DFT results

* hexagonal BN, C–C complex (C_B–C_B), q = +1, S = 1/2, near-C_2v symmetry, at the experimental lattice constants: PBEsol on HSE06 geometries sum of B atomic spin populations 0.21 electrons, sum of C atomic spin populations 0.55 electrons, sum of N atomic spin populations 0.23 electrons